Calculated properties

bare (001)-oriented monoclinic HfO2 surface, ordered monolayer of the sulfonic acid C6H6O3S (R-SO3H → RSO3* + H*, R = phenyl, H* on a surface anion) by rev-vdW-DF2 (remark: this kind of calculation missed its lab check; at one density or more, includes a rearrangement of the surface) => preferred areal density based on per-molecule energy (2.53 versus 3.79) 2.53 molecules/nm²
C (Fd-3m), substitutional Ni dopant, charge +1, spin 1/2, about C2v symmetry, nucleus: Ni with 4 C at 1.75 to 1.78 Å, part of the defect and with the most spin by DD-PBE0 on HSE06 geometries => net spin within the atom's Voronoi cell 0.301 electrons
NbC (Fm-3m), Ta diffusing by the vacancy mechanism, occupying the Nb lattice site, associated with a missing Nb atom by DFT-r2SCAN => net atomic charge of Ta from Bader analysis, lowest-energy state 2.06 e, local magnetic moment on Ta in the most stable configuration 0 Bohr magnetons, ΔV_rel (ground state) -3.4 Å3, d_min(Ta-C) in the lowest-energy configuration 2.18 angstrom
F/Ge(100)-(2×1) with F-Ge-Ge-F dimers, etch step (*Ge)2GeF2 + H2O(g) → (*Ge)GeF2(OH) + *GeH (H2O breaking the Ge-Ge back bond; once the site has reacted with 1 F2), periodic slab with a lateral area of 1.28 nm² by RPBE//r²SCAN+rVV10 (remark: not checked against measurements) => adsorption energy E_ads before reaction (negative = exothermic) -0.16 eV, reaction energy ΔEr (product relative to isolated reactants) 0.59 eV, reaction energy from separated reactants to product at the most favorable site found 0.53 eV
C2H4 adsorbed on the clean GaAs(110) surface, not dissociated, surface concentration 0.74E14 cm-2 by r²SCAN+rVV10 => Bader charge on the adsorbate (net, positive for electron loss) 0.04 e, adsorbate-induced shift of the vacuum level -0.37 eV
cubic Sc2O3 (Ia-3), Cl diffusing interstitially, path: the lowest for long-range travel, charge +1 by DFT-r2SCAN (remark: a rival form or path lies close; it may have changed its form; not checked against measurements) => minimum hopping barrier among orientations at ε_biaxial = -2% in the (001) plane 1.575 eV
rearranged form of bare C54-TiSi2(001), after adsorbing 5.1 O per nm², reaction H2O(g) → O(surface) + H2(g), 1.57 nm² cell by RPBE//r²SCAN+rVV10 (remark: not checked against measurements; a rebuilt layer, which a real surface needn't reach) => avg. reaction energy, zero to current coverage -1.18 eV
SiO2/Si0.75Ge0.25(110) strained to Si, Si dangling bond (backed by three Si, a centre of the Pb family) near the interface, 0.7 Å into the Si0.75Ge0.25 from interface 2, total charge 0, reaction: Si-H + H2O → Si-OH + H2 by HISS + transition-state theory with a kT/h prefactor (remark: one path at one site in one model; the bonds that change differ from those named; the products have a lower arrangement; not checked against measurements) => log10(k_rev/s⁻¹) with zero-point energy correction at 125 °C -1.6, log10(k_rev/s⁻¹) with zero-point energy correction at 400 °C 4.5
a-InZnO (In:Zn = 1:5), O atom (bonded to 1 In and 3 Zn; 2.57 Å from the defect) at an O vacancy (charge +2; the missing O was bonded to 4 Zn; nearest metals Zn at 1.7 Å, Zn at 2.4 Å, Zn at 2.7 Å, Zn at 2.9 Å and In at 3.1 Å) by DFT-r2SCAN (remark: such values missed their lab check; a learned potential made the glass; includes a lasting rearrangement of the glass; the sign means little, as η is near 1) => ¹⁷O C_Q -2.03 MHz, quadrupolar asymmetry 0.96
H at an interstitial site in amorphous In-Hf-Zn oxide (In:Hf:Zn = 3:1:2 at. ratio), mean for O sites in In2Hf2 coordination by DFT-r2SCAN (remark: a learned potential made the glass; not checked against measurements) => energy relative to the average O site, charge +1 0.34 eV
gaseous BiCl, name: bismuth monochloride by binary-encounter-Bethe (BEB) theory on Hartree-Fock orbitals with an ωB97M-V threshold (remark: this method missed its lab check) => maximum total electron-impact ionization cross section 8.52 Å²
wurtzite AlN, Fe incorporated on the Al sublattice, charge +1, spin 2, about C3v symmetry, nucleus: Al with 4 N at 1.89 Å, 5.01 Å from the atom with the most spin by DFT-HSE06 (remark: the isotropic part lacks core polarization) => aluminum-27 A-tensor principal value closest to zero -0.65 MHz, principal ²⁷Al hyperfine coupling of second-largest magnitude -0.98 MHz, largest-magnitude principal value of the ²⁷Al hyperfine tensor -0.98 MHz
β-Si3N4(0001) with respective NH2 and NH surface densities of 6.0 and 6.0 nm⁻², reaction N-H* + B(NMe2)3 → N-B(NMe2)2* + HNMe2 (first ligand exchange), periodic cell with a 1.50 nm² cross section by HSE06-D3(BJ)//r²SCAN+rVV10 => post-reaction slab LUMO (vs. vacuum, any volatile product removed) -0.80 eV
WC (P-6m2), In migration by the interstitial mechanism by DFT-r2SCAN => Bader atomic charge of indium in the transition-state configuration 0.30 e, In magnetic moment at the saddle point 0 Bohr magnetons, relaxation volume at the saddle point 23.9 Å3, d_min(In-C) at the TS 2.09 angstrom, d_min(In-W) at the TS 2.34 angstrom
P42/nmc-phase HfO2 whose cation sites are 3.12% Be and whose O sites are 1.56% vacant, the vacancies compensating the dopant, coherent with the (111) plane of the polar phase at +2% biaxial strain, in its own most stable orientation, one SQS supercell (Hf31BeO63) by r²SCAN+rVV10 (remark: the tetragonal cell is distorted, and is tetragonal only on average) => mean bond length around Hf 2.131 angstrom
c-In2O3, pair made of W incorporated on the In sublattice and Zn incorporated on the In sublattice, charge +2, on the In site with 6 O at 2.13 to 2.23 Å, atom: W with 6 O at 1.83 to 2.14 Å, part of the defect by r²SCAN ΔSCF (remark: such values missed their lab check, which had only other elements) => ΔEB(W 4f) relative to W_In (q = +3) -0.52 eV, initial-state W 4f binding-energy shift with respect to the W_In defect with charge +3 -0.55 eV, final-state contribution to the W 4f core-level shift relative to W on the In site in charge state +3 0.03 eV
gas-phase dissociative electron attachment e⁻ + VCl3(OSiMe3) → VCl3 + OSiMe3⁻ by B2GP-PLYP-D3(BJ)//ωB97X-D3(BJ) (remark: not checked against measurements) => thermochemical threshold at 0 K 1.46 eV
diffusion of the Si self-interstitial along the coincidence interface of Si-terminated CoSi2(111) with Ru(0001), coincidence lattice with 7:13 surface cells, θ = 5.2°, ε(Ru) = 2%, 2% by DFT-r2SCAN (remark: this method missed its lab check; an idealized interface; metastable, as the host can rebuild around the defect; the defect's lowest form includes an antisite, and might come apart) => point-defect segregation energy from bulk CoSi2 (negative if exothermic) -1.27 eV
AlCl3* on Al/Rh-terminated RhAl(110) precovered with 11.9 F*/nm², simulation cell of 1.01 nm² in the surface plane by optB88-vdW//rev-vdW-DF2 (remark: the same calculation in rev-vdW-DF2 missed its lab check on clean surfaces; the surface itself rearranges; the layer rearranges into a lower form than its reference; an adsorbed state may be short-lived; it may split as it lands; may include a further rebuilding of the surface; it binds differently on the clean surface) => adsorption energy relative to that on the clean surface (positive = destabilized) 0.19 eV
rutile TiO2 (P42/mnm), Pd incorporated on the Ti sublattice, charge -2, spin 1, about D2h symmetry, nucleus: Ti with 6 O at 1.86 to 2.03 Å, 3.53 Å from the atom with the most spin, mean of 4 alike by DD-PBE0 on HSE06 geometries (remark: not checked against measurements) => e²qQ/h of ⁴⁷Ti 16.9 MHz
amorphous SiO2 with 4.1 OH groups/nm², Ge atom (in GeH2; bonded to 2 H, and to 2 O of the surface) of the adsorbed product of the step O-H* + O-GeH3* → (O)2GeH2* + H2 (earlier: Ge2H6 binds at O-H and loses GeH3 as GeH4; GeH3 = germyl), at a coverage of 0.69/nm² by PBEsol ΔSCF on r²SCAN+rVV10 geometries (remark: not checked against measurements; one small patch, and a learned potential made the glass; the surface is metastable, as it has a lower form; a 3p hole stands in for the 3d one; the product may have lower forms) => Ge 3d5/2 binding energy minus that of Ge bonded to 3 H and Ge in gaseous Ge2H6 1.33 eV
a-GaZnO (Ga:Zn = 1:5), O atom (bonded to 1 Ga and 2 Zn; 3.24 Å from the defect) at an O vacancy (charge +2; the missing O was bonded to 1 Ga and 2 Zn; nearest metals Zn at 2.0 Å, Zn at 2.7 Å, Ga at 2.7 Å, Zn at 2.8 Å and Zn at 3.0 Å) by DFT-r2SCAN (remark: such values missed their lab check; a learned potential made the glass; includes a lasting rearrangement of the glass; the sign means little, as η is near 1) => ¹⁷O C_Q -3.82 MHz, quadrupolar asymmetry 0.91
Hf0.5Zr0.5O2 (polar orthorhombic, No. 29) doped with Al and Mo on 12.5% and 6.25% of the cation sites respectively, stress-free, Hf13Zr13Al4Mo2O64 SQS supercell, one configuration by r²SCAN+rVV10 => effective CN of Al 5.0, mean bond length around Al 1.921 angstrom, effective CN of Hf 6.3, mean bond length around Hf 2.110 angstrom, effective CN of Zr 6.4, mean bond length around Zr 2.130 angstrom
zinc-blende GaP (F-43m), Li incorporated on the Ga sublattice, spin magnetic moments of 1 and 0 μB in charge states -1 and -2, respectively by DD-r²SCAN (remark: from an extrapolated curve; such values missed their lab check) => energy released on relaxing charge state -1 from the equilibrium geometry of charge state -2 to its own 0.11 eV, SHR in charge state -1, from the geometry of charge state -2 6.4
bare (110)-oriented tungsten surface, Si atom (in C5H13O2Si; bonded to 2 O and C, and to W of the surface) of reacted Si(nPr)(OMe)3 (split into C5H13O2Si (on W) and CH3O (on W)), at a coverage of 0.67/nm² by RPBE ΔSCF on r²SCAN+rVV10 geometries (remark: not checked against measurements; other products may be lower) => core-level Si 2p3/2 binding-energy shift (relative to Si bonded to 3 O and C in gaseous Si(nPr)(OMe)3, after adding the adsorbate-free surface's work function) -1.47 eV
Cu diffusion along the coincidence-site-lattice interface between Rh(111) and Al-terminated α-Al2O3(0001), surface cell ratio 3:1, misorientation 30°, ε1 = -2.2% and ε2 = -2.2% in Al2O3 by DFT-r2SCAN (remark: this method missed its lab check; an idealized interface; the cell's two interfaces act on each other across the thin layer) => total activation energy for diffusion along [-101] 2.44 eV, total activation energy for diffusion along [1-21] 2.44 eV, minimum activation energy over directions, referenced to bulk diffusion -1.00 eV, lowest grain-boundary diffusion activation energy relative to bulk, including the segregation energy -1.24 eV
reaction Ni(CH2CHCH2)(Cp)* → Ni(Cp)* + CH2CHCH2* on Al/Ni-terminated NiAl(110) precovered with 2.1 CH3CH(CH2)CH3 per nm², simulation cell of 0.94 nm² in the surface plane by rev-vdW-DF2 (remark: this method missed its lab check on clean surfaces' barriers; the path may rise further; only an estimate, as no saddle converged) => barrier height from the adsorbed reactant to the transition state 0.67 eV, ETS − E(gas-phase reactant) -0.04 eV
Bi cluster with 4 atoms on a free-standing MoS2 single layer containing V_S at one in 16 top S sites, no chemical reaction with the support by DFT-PBEsol (remark: the same calculation in r2SCAN+rVV10 missed its lab check; only one of the forms has an atom in the vacancy) => energy difference between heaped or upright and flat-lying structures (former minus latter) -2.41 eV
bare (110)-oriented copper surface, surface Cu atom (bonded to 7 Cu, and to C of the adsorbate; 0.1 Å above the adsorbate-free surface's top heavy atom) beside the adsorbed product of the step AlMe3 → AlMe2* + Me*, at a coverage of 0.93/nm² by r²SCAN on r²SCAN+rVV10 geometries (remark: the product may have lower forms) => ground-state partial charge on Cu from Bader analysis 0.17 e, Bader charge on core-ionised Cu, counting the hole's positive charge 0.65 e
a-GaZnO (Ga:Zn = 1:2), O atom (of those within 4 Å) whose 1s level changes most at an O vacancy (charge +2) by r²SCAN with half a core hole (remark: such values missed their lab check; a learned potential made the glass; most sites include a lasting rearrangement of the glass) => photon energy at which the O K-edge cross-section first reaches 0.25 Mb, averaged over the 6 sites bonded to 1 Ga and 2 Zn (1 eV broadening, calibrated to the measured ZnO peak) 531.79 eV, photon energy at which the O K-edge cross-section first reaches 0.25 Mb, averaged over the 10 sites bonded to 1 Ga and 3 Zn (1 eV broadening, calibrated to the measured ZnO peak) 532.15 eV, 31-site mean of the normalised first moment M1/M0 of the O K-edge XAS (528–548 eV integration window, 1 eV broadening, calibrated against the measured ZnO peak) 538.93 eV, center of gravity of the O K-edge absorption spectrum between 528 and 548 eV (broadened by 1 eV, calibrated against the measured peak of ZnO, lowest of 31 sites) 538.36 eV, max E_centroid across 31 sites for O K-edge XAS (528–548 eV, 1 eV broadening, calibrated on the measured ZnO peak) 539.54 eV, 1σ scatter in the centre of gravity of the oxygen K-edge absorption among 31 sites 0.25 eV
zinc-blende SiGe, pair made of P incorporated on the Ge sublattice and a Si-site vacancy, ordered alloy, total magnetic moment 0 μB for q = +1 and 1 μB for q = 0 by DD-r²SCAN (remark: the carrier changes its orbital on the way; such barriers missed their lab check, and real ones can be far lower) => Marcus barrier for electron capture in charge state +1 2.20 eV, classical hole capture barrier at charge 0 from the configuration coordinate diagram 0.00 eV, Marcus barrier for hole capture in charge state 0 0.00 eV
4H-SiC, pair made of Ga incorporated on the Si sublattice and interstitial F, 4H polytype, charge 0, on the Si site with 4 C at 1.89 to 1.90 Å, atom: C with 1 F at 1.47 Å and 3 Si at 1.87 to 1.88 Å, 1.5 Å from the defect by r²SCAN ΔSCF (remark: such values missed their lab check) => carbon 1s core-electron binding energy minus its value at the same site in the defect-free lattice 2.02 eV, C 1s BE shift referenced to the mean over C sites in the pristine host 2.00 eV, initial-state C 1s binding-energy shift with respect to the corresponding site in the pristine crystal 1.77 eV, final-state contribution to the C 1s core-level shift relative to the same site in the perfect crystal 0.25 eV